DFT results

Within PBE, MgAgSb (space group F-43m) is found to have a density of 5.94 g/cm^3, an E_hull (compound itself excluded from the hull) of -19 meV atom⁻¹, a cohesive energy of 2.48 eV/atom and a DOS at E_F of 0.17 per eV per atom.

cubic neon (space group Fm3̄m, #225) was studied in r2SCAN+rVV10, where its density equals 2.06 g/cm^3 and its cohesive energy equals 0.07 eV/atom. In experiments on Ne (solid, Fm-3m), the density is 1444 kg/m³ (solid at melting point) and the cohesive energy is 0.02 eV per atom (0 K).

hexagonal Cs₂CaYBr₆ (space group P6̄m2, #187) was studied in HSE06, where its computed E_g equals 0.79 eV.

Within r2SCAN+rVV10, orthorhombic TlCuFe₂S₄ (space group Fmm2, #42) is found to have a formation enthalpy of -0.44 eV/atom.